gas-phase reaction BBr(OCH<sub>3</sub>)<sub>2</sub> + CH<sub>3</sub>OH → B(OCH<sub>3</sub>)<sub>3</sub> + HBr
functional: ωB97M-V//ωB97X-D3(BJ)
Eckart tunneling correction factor for the highest transition state at 100 °C: 1
Eckart tunneling correction factor for the highest transition state at 200 °C: 1
Eckart tunneling correction factor for the highest transition state at 300 °C: 1
Eckart tunneling correction factor for the highest transition state at 400 °C: 1

pristine (110) surface of rutile TiO<sub>2</sub>, ordered monolayer of the phosphonic acid C2H7O3P (R-PO(OH)2 → RPO3H* + H*, R = ethyl, H* on a surface anion), 5.23 molecules per square nanometre, with 2 in the computational cell
functional: BEEF-vdW on rev-vdW-DF2 geometries
remark: this kind of calculation missed its lab check; sensitive to the slab's thickness; such changes were mostly too negative; not every molecule is bonded to the surface; a proton has passed between the heads, so the equation gives their average form
coating-induced vacuum level shift without band bending: -0.82 eV

cubic TaN(100), bare before modification, with each of 5.2 N per nm² replaced by 2 O, 0.77 nm² supercell
functional: r2SCAN+rVV10
remark: a rebuilt layer, which a real surface needn't reach; the slab may be too thin; the starting surface has a lower form
work function Φ: 5.04 eV
shift in work function (ΔΦ) caused by the surface modification: 1.92 eV

GaAlSb2 (P-4m2), W on Ga's site, an ordered alloy
functional: HSE06 hybrid DFT
remark: a charge may not be stable
lowest stable charge state q: -1 e